formula & case & theory & remark & ΔH_298 with respect to the isolated reactants [kJ/mol] \\
\hline
reactant complex of the gas-phase reaction Si(CH3)2(N(CH3)2)2 + Si(OH)(CH3)(OSiH3)2 → Si(CH3)(OSiH3)2(OSi(CH3)2(N(CH3)2)) + HN(CH3)2 & singlet; second reactant: a molecular model of a silanol beside a methyl; surface modeled: a low-k organosilicate & PBE0-D3(BJ)//ωB97X-D3(BJ) & not checked against measurements & -50.7 \\
prereaction complex for gas-phase formation of Al(NH2NH)Cl2 and HCl from AlCl3 and N2H4 by protonolysis & spin-zero state & ωB97M-V//ωB97X-D3(BJ) & not checked against measurements & -163.6 \\